Simulation summary

## monoclinic Ag$_4$Au$_3$Pd (C2/m)
r²SCAN results
mean Bader basin volume (Pd): 16.5 Å³
mean Bader basin volume (Ag): 16.0 Å³
mean Bader basin volume (Au): 18.5 Å³